| Formula | Case | Method | Mean length of the bonds involved in the stretch [Å] |
|---|---|---|---|
| α-cristobalite SiO2(101) with 4.9 single silanols per nm² | band of the Si-O stretch of O bonded to Ru and Si (one mode per cell) at the reacting site before the step O-Ru(C5H5)* + HCOOH → O-Ru(O2CH)* + CpH (earlier: RuCp2 binds at O-H and loses Cp as CpH), 1.6 nm² cell | GGA-PBEsol | 1.605 |